{"formula": "1T'-tantalum ditelluride", "sg": "C2/m, monoclinic", "xc": "vdW-DF3-opt2", "formation energy [eV atom⁻¹]": -0.35}
{"formula": "beta-divanadium nitride", "observed": "formation enthalpy -264.5 kJ/mol, or -0.9138 eV/atom (298 K)", "xc": "DFT (r2SCAN)", "formation energy [eV atom⁻¹]": -1.09}